With HSE03, we obtain for intermetallic Hf₂Mo₃ (R3̄m) a calculated band gap of 0.00 eV.